According to PBEsol at r²SCAN's lattice, B on Ga's site next to S on N's site in wurtzite GaN [P63mc] (charge +1, Cs symmetry) has an interatomic distance d_B–N from the defect B, averaged over 3 adjacent N atoms of 1.596 Å.